Calculated properties

crystal  space group  case  functional  remark  Huang–Rhys S of the final charge state 0 after a vertical transition at the geometry of charge state +1
quartz (SiO₂)  P3₂21  S_O-Liᵢ, overall spin moment 0 μB when the defect charge is +1, 1 μB when it is 0  r2SCAN  a lower electronic state was found; one charge is never the lowest (negative U); the pair isn't bound at some charges; one vibration describes it poorly; from an extrapolated curve; such values missed their lab check  86